{"compound": "anti-Ruddlesden–Popper Ca₄Bi₂O(001)/tetragonal tin dioxide (110), fit 2", "method": "r2SCAN+rVV10", "work of separation [J/m²]": 1.19, "closest atomic contact across the interface [Å]": 2.23, "interface dipole (ID) [eV]": -1.41}
{"compound": "Fddd TiSi2(001) on P-3m1 CaMg2As2(10-11)", "method": "r2SCAN+rVV10", "remark": "this method failed a lab check: work of separation", "work of separation [J/m²]": 1.05}